We ran rev-vdW-DF2 on AlHF2_ads → AlHF_ads + F_ads on aluminum-terminated RuAl(100) and found that its Al-F distance in the transition state (breaking bond) is 3.39 Å, its magnitude of the transition state's imaginary frequency (rigid slab) is 93 cm-1, its net Bader charge on the adsorbate in the transition state is -1.87 e and its zero-point correction to the forward barrier is -0.02 eV.

We ran optB88-vdW//rev-vdW-DF2 on the elementary step CH3C(C)CHC(C)CH3* + * → CH3C(C)CHC(C)CH2* + H* on Ru(0001) (remark: the same calculation in rev-vdW-DF2 missed its lab check) and found that its activation barrier from the adsorbed reactant is 1.13 eV.

When tetragonal (P42/nmc) ZrO2 co-doped with 6.25 at.% Gd and 6.25 at.% Ta (cation basis) (cell and ions relaxed to zero stress, single Zr28Gd2Ta2O64 SQS cell) is calculated with HSE06 on r2SCAN+rVV10 geometries (remark: not checked against measurements; 4f levels left out), the computed band gap (counting any defect levels) is 5.50 eV.

When an In atom (bonded to 6 O; 2.65 Å from the defect) at interstitial H (charge -1; as a hydroxyl; nearest metals In at 2.4 Å, In at 2.7 Å, In at 2.7 Å, In at 2.8 Å and In at 3.0 Å) in non-crystalline In-Ga oxide of metal composition In:Ga = 1:2 is calculated with r²SCAN (remark: not checked against measurements; a learned potential made the glass; it may ionize in a larger cell; metals trap two of the electrons, and in HSE06 such forms are almost never as stable as charge +1; includes a lasting rearrangement of the glass; without the cell's charged background, about 0.2 eV higher per unit of positive charge; with the core hole its sign may differ), the initial-state In 1s binding-energy shift (relative to its element's mean in the defect-free film) is 0.37 eV and the initial-state In 1s binding-energy shift (relative to the same atom without the defect) is 0.01 eV.